Simulation summary

Formula	Symmetry	Case	Functional	Remark	Result
Ni4VO4(PO4)F2	P21/c	temperature: 300	Boltzmann equation in r2SCAN+U	-	mode-averaged phonon linewidth normalized by frequency at 300 K in r2SCAN with a Hubbard U correction 2.3 %; proportion of κ_lat carried by intermode tunnelling at 300 K calculated with r2SCAN+U 25 %
PbSi2O6	P-31m	bands: hse06, direction: fastest, kelvin: 300, field: 100, length: 50, height: 1.2	ensemble Monte Carlo (on r2SCAN's valleys corrected by HSE06, with an input set by hand)	with an input chosen by hand	peak electron drift velocity 2.58 10⁷ cm/s; applied field needed to bring electrons to 90% of their highest drift velocity 290 kV/cm; (v_peak − vd(2E_peak))/v_peak for electrons 19 %; v_drift (electrons, F = 100 kV/cm) 1.55 10⁷ cm/s; ensemble-averaged electron energy at a field strength of 100 kV/cm 0.070 eV; electron v_avg from x = 0 to 50 nm under an applied field of 100 kV/cm 1.45 10⁷ cm/s
MnPdO4	Fdd2	gap: HSE06, wavelength: 193, thickness: 500	r2SCAN+U with independent particles and HSE06's gap	-	polarization-dependent absorption edge shift 0.00 eV; abs. coeff. (193 nm) 152.40 per μm; maximum theoretical power conversion efficiency (PCE) of a solar absorber layer 500 nm thick 19.5 %; independent-particle electronic dielectric constant 9.91
tetragonal scheelite BiVO4	-	-	DFT (r2SCAN)	-	calculated minimum vertical gap between the valence and conduction bands 2.49 eV
YMg3Pd4GeSb3	P-43m	-	r2SCAN+rVV10	-	V/N 20.8 Å^3/atom
Ta2V3Ge	P63/mmc	-	anisotropic Eliashberg theory in r2SCAN	-	Tc (anisotropic Eliashberg, r2SCAN) 11.5 K
CuGaSi2As4	I-4	-	hybrid DFT (HSE06)	-	V/N 21.2 Å^3/atom
BaNiC2	P41	-	hybrid DFT (HSE06)	-	calculated minimum vertical gap between the valence and conduction bands 1.97 eV
Zn3In20SnO32	P-43m	-	r2SCAN+rVV10	-	shear elastic modulus 42 GPa; E-modulus 116 GPa
CuGeAsS	R3m	-	hybrid DFT (HSE06)	-	V/N 20.3 Å^3/atom
Rb2Ni3O7	P-1	-	r2SCAN+U+rVV10	-	net magnetic moment μ 0.00 μB per atom
Li3O2	P63/mmc	-	DFT (r2SCAN)	-	density 2.10 g/cm^3; E_compound − E_competing phases 153 meV per atom; E_coh 3.73 eV atom⁻¹